compound	space group	system	theory	remark	result
Al1 Mg1 Y4 Zn2	No. 166	-	DFT-HSE06	-	density of states within about 0.4 eV of the Fermi level 0.642 states/eV per atom
GdMnO3	Pnma	(001) surface, 10.6 Å film	DFT-HSE06	not the ground state	ionization energy 4.48 eV